First-principles data

Task: estimate the r²SCAN result for Zn21S20 (Cm, no. 8).
Answer: heat of formation -0.9 eV per atom

Task: estimate the HSE06 result for MgNiTi3SnO10 (P-1).
Answer: heat of formation -2.6 eV per atom